Simulation summary

zircon-type HfSiO4(110) slab, d_slab = 4.7 Å / DFT (PBE) / electron affinity 3.79 eV
alpha-quartz BeF2(0001) slab, d_slab = 5.2 Å / DFT (r2SCAN) / electron affinity 1.85 eV
BiSb3Te6 in Pm, sheet, 1 layer / hybrid DFT (HSE06) / electron affinity 4.14 eV
SnPtSe4(110) slab in No. 74, d_slab = 10.9 Å / HSE06@PBE / electron affinity 5.12 eV
InGaNAs(11-20) slab in No. 160, d_slab = 5.6 Å / PBE+D3(BJ) / electron affinity 4.52 eV
monoclinic GaAlO3(100) slab, d_slab = 11.8 Å / DFT (PBE) / electron affinity 3.85 eV
Hg2ZnTe3(010) slab in No. 44, d_slab = 13.8 Å / PBEsol+D3 / electron affinity 4.18 eV
WTiO4(001) slab in No. 14, d_slab = 9.9 Å / optB88-vdW / electron affinity 5.04 eV
AlN, film, in (001) orientation,, ca. 10 Å thick, outermost aluminum exchanged for scandium / r²SCAN+rVV10 / electron affinity 1.80 eV
In2GaAsSb2(11-20) slab in No. 156, d_slab = 6.6 Å / DFT (PBEsol) / electron affinity 4.56 eV
CsI3(001) slab in No. 62, d_slab = 5.0 Å / DFT (PBE) / electron affinity 3.97 eV
ordered W0.5Mo0.5S2 in No. 6, freestanding sheet, thickness of 2 layers / HSE06@PBE (remark: doubtful) / electron affinity 3.78 eV
SnSSe in No. 156, freestanding sheet, 1L nanosheet / DFT-LDA (remark: doubtful) / electron affinity 5.58 eV
wurtzite AlP(10-10) slab, d_slab = 13.4 Å / hybrid DFT (HSE06) / electron affinity 3.68 eV
K4ZnP2(11-20) slab in No. 166, d_slab = 11.3 Å / DFT (r2SCAN) / electron affinity 1.83 eV
PbZnSeTe in No. 160, freestanding sheet, thickness of 4 layers / DFT-LDA (remark: doubtful) / electron affinity 4.74 eV